When an F atom (bonded to C, and to Hf of the surface) of intact adsorbed CHF3 on monoclinic HfO₂(001) after fluorination, with 7.6 F atoms/nm² in bridge sites (coverage 0.95 per nm²) is calculated with PBEsol ΔSCF on r2SCAN+rVV10 geometries (remark: not checked against measurements; one of several forms of this termination; the surface is metastable, as it has a lower form), the F 1s binding energy shift relative to F bonded to C in gas-phase CHF₃ is -0.77 eV. We ran PBEsol ΔSCF on r2SCAN+rVV10 geometries on an F atom (in F4S; bonded to S; F-S 1.58 Å) of reacted SF6 (split into F4S (on La) and 2 × F (on La)) on bare hexagonal La2O3(0001) (coverage 0.83 per nm²) (remark: not checked against measurements; other products may be lower; a little less sure, as it converged slowly) and found that its F 1s binding energy shift relative to F bonded to S in gas-phase SF₆ is -2.17 eV.